First-principles data

compound	symmetry	theory	result	measured
monoclinic MnGe13Si17P	#6	r2SCAN shifted to the HSE06 gap	n(589 nm) at 15° from c 4.11; n (E ∥ b, λ = 589 nm) 4.26; index of refraction at 15° to the a-axis for a wavelength of 589 nm 4.29	-
RbNaSrBr4	P21/m	r2SCAN+rVV10 shifted to the HSE06 gap	n (E ∥ b, λ = 589 nm) 1.69; index of refraction at 21° to the a-axis for a wavelength of 589 nm 1.70; n(589 nm) at 32° from c 1.71	-
Ba6Gd2W3O18	R-3m	r2SCAN shifted to the HSE06 gap	n(E ⊥ c) at 589 nm 2.15; RI at 589 nm (along c) 2.11	-
tetragonal Cs2PdCl4 (cesium tetrachloropalladate(II))	#123	r2SCAN+rVV10 shifted to the HSE06 gap	n(E ⊥ c) at 589 nm 1.77; RI at 589 nm (along c) 1.60	Cs2PdCl4 (phase not stated): refractive index = 1.72 (at 589 nm, in the basal plane), refractive index = 1.56 (at 589 nm, along c)